0.25 ML O(hcp)/Ru(0001)-(2×2), surface Ru atom (bonded to O and 9 Ru, and to 2 C and Cr of the adsorbate; 0.9 Å below the adsorbate-free surface's top heavy atom; one of 3 alike) beside intact adsorbed Cr(CO)6, coverage 0.99 per nm² by PBEsol ΔSCF on r2SCAN+rVV10 geometries (remark: its lab check passed, but had no case like this; at best metastable, as a reacted form is lower) → core-level Ru 3d5/2 binding energy (from the Fermi level, calibrated to one measured line) 280.19 eV, core-level Ru 3d5/2 binding-energy shift (relative to the substrate's own line) 0.20 eV